Simulation summary

## LaY2Fe9 [No. 166]
r2SCAN meta-GGA results
electronic DOS in a window of about ±0.4 eV centered on the Fermi energy: 0.773 states/eV per atom
spin polarisation near the Fermi level: -58.09 %
largest atomic spin magnetic moment: 2.564 Bohr magnetons

## MgHgZn2Te4 [No. 38], (010) in-plane biaxial strain of +1%
HSE06 hybrid DFT results
a-axis lattice constant: 4.509 angstrom
unit cell dimension b: 8.831 angstrom
lattice parameter c: 12.88 angstrom
density: 5.609 g/cm³
average distance from each atom to its closest neighbor: 2.719 angstrom
minimum first-shell coordination distance d_min of Mg: 2.794 angstrom

## Sr2Ni2SnSi3 [No. 8], uniaxial [100] strain of -1.5%
HSE06 hybrid DFT results
calculated band-gap energy: 0.00 eV

## Ti4CoAu3 [No. 123]
r2SCAN meta-GGA results
atomic volume: 16.1 Å³/atom